## Ca and Sn co-doped wurtzite GaN (4.17% and 4.17% of cation sites, respectively), σ = 0, single SQS configuration, Ga$_{44}$Ca$_{2}$Sn$_{2}$N$_{48}$
GGA-PBEsol results
remark: not checked against measurements
longitudinal sound speed along c at open circuit: 7.61 km/s

## Ca and Ge co-doped wurtzite GaN (12.5% and 12.5% of cation sites, respectively), σ = 0, single SQS configuration, Ga$_{36}$Ca$_{6}$Ge$_{6}$N$_{48}$
GGA-PBEsol results
remark: not checked against measurements
longitudinal sound speed along c at open circuit: 7.32 km/s

## wurtzite ZnO with 4.17% Co on the cation sublattice, σ = 0, single SQS configuration, Zn$_{46}$Co$_{2}$O$_{48}$
HSE06 results
remark: not checked against measurements
longitudinal sound speed along c at open circuit: 6.45 km/s

## Be and Zr co-doped wurtzite GaN (25% and 25% of cation sites, respectively), σ = 0, single SQS configuration, Ga$_{24}$Be$_{12}$Zr$_{12}$N$_{48}$
GGA-PBEsol results
remark: not checked against measurements
longitudinal sound speed along c at open circuit: 6.94 km/s

## wurtzite ZnO with 8.33% Cd on the cation sublattice, (0001) film, in-plane biaxial strain 0%, a single quasi-random Zn$_{44}$Cd$_{4}$O$_{48}$ configuration
LDA results
remark: not checked against measurements
longitudinal sound speed along c at open circuit: 6.34 km/s

## Be and Ti co-doped wurtzite AlN (4.17% and 4.17% of cation sites, respectively), σ = 0, single SQS configuration, Al$_{44}$Be$_{2}$Ti$_{2}$N$_{48}$
HSE06 results
longitudinal sound speed along c at open circuit: 10.83 km/s

## Zn and Sn co-doped wurtzite GaN (25% and 25% of cation sites, respectively), σ = 0, single SQS configuration, Ga$_{24}$Zn$_{12}$Sn$_{12}$N$_{48}$
r²SCAN results
remark: not checked against measurements; the gap is narrow, which makes responses unsure
longitudinal sound speed along c at open circuit: 7.15 km/s

## Na and Sc co-doped wurtzite ZnO (8.33% and 8.33% of cation sites, respectively), σ = 0, single SQS configuration, Zn$_{40}$Na$_{4}$Sc$_{4}$O$_{48}$
HSE06 results
remark: not checked against measurements
longitudinal sound speed along c at open circuit: 5.99 km/s